- MgZn3Se4 in P-43m, Cr on the Zn site, an ordered alloy: DFT (r2SCAN) d_min(Cr–Se), q = +2 2.37 Å, Cr off-site displacement, q = +2 0.02 Å, d_min(Cr–Se), q = +1 2.45 Å, Cr off-site displacement, q = +1 0.07 Å, d_min(Cr–Se), q = 0 2.52 Å, Cr off-site displacement, q = 0 0.01 Å